Computed values

Within HSE06 hybrid DFT, Sc2GeTe (space group R3m) is found to have a theoretical band gap of 0.00 eV.